DFT results

crystal, space group, case, theory, remark, effective defect formation energy in the stoichiometric compound at low temperature [eV]
scandium trialuminide (Al3Sc), #221, Al-on-Sc antisite defect (Al_Sc), r2SCAN + dilute-defect thermodynamics, not checked against measurements, 1.82
titanium disilicide (TiSi2), #63, Si-on-Ti antisite defect (Si_Ti), r2SCAN + dilute-defect thermodynamics, not checked against measurements, 2.72
tungsten disilicide (WSi2), #139, vacant W site (Va_W), RPBE + dilute-defect thermodynamics, not checked against measurements, 1.74
PtAl, #198, Al-on-Pt antisite defect (Al_Pt), RPBE + dilute-defect thermodynamics, not checked against measurements; may not be converged with the cell's size, 2.13
Ni3Si, Pm-3m, interstitial Ni, PBEsol + dilute-defect thermodynamics, not checked against measurements; a host atom left its site as it relaxed; may not be converged with the cell's size, 3.85
calcium disilicide (CaSi2), #166, off-center Si on Ca's site, RPBE + dilute-defect thermodynamics, not checked against measurements, 1.61
dihafnium silicide (Hf2Si), #140, Hf self-interstitial (Hf_i), RPBE + dilute-defect thermodynamics, not checked against measurements, 7.37
Re2Al, I4/mmm, Al vacancy, PBEsol + dilute-defect thermodynamics, not checked against measurements, 2.95
RhAl, Pm-3m, Rh vacancy, PBEsol + dilute-defect thermodynamics, not checked against measurements, 0.92
pentamolybdenum trisilicide (Mo5Si3), #140, Si self-interstitial (Si_i), r2SCAN + dilute-defect thermodynamics, not checked against measurements, 5.00
Al3Y, P63/mmc, interstitial Y, RPBE + dilute-defect thermodynamics, not checked against measurements; a host atom left its site as it relaxed, 4.75
Al5Mo, #167, "Mo-on-Al antisite defect (Mo_Al), Al 18e site", PBEsol + dilute-defect thermodynamics, not checked against measurements, 2.17
niobium disilicide (NbSi2), #180, off-center Si on Nb's site, PBEsol + dilute-defect thermodynamics, not checked against measurements, 3.22
Al3Lu, Pm-3m, interstitial Al, PBEsol + dilute-defect thermodynamics, not checked against measurements, 2.22
Al3Zr, I4/mmm, "Al on Zr's site, D023 structure", PBEsol + dilute-defect thermodynamics, not checked against measurements, 1.89
nickel disilicide (NiSi2), #225, "Si self-interstitial (Si_i), with one nickel atom dislodged from its original site", PBEsol + dilute-defect thermodynamics, not checked against measurements; the real crystal may never be dilute in its defects, 3.77